Calculated properties

At the DFT-r2SCAN level, Ge at the bcc Mo Σ3(110) twist grain boundary (one segregated atom for every 0.84 nm² of boundary) (remark: this method missed its lab check) shows a segregation energy from a substitutional site in bulk Mo (negative if bound) (most stable site) of -0.19 eV.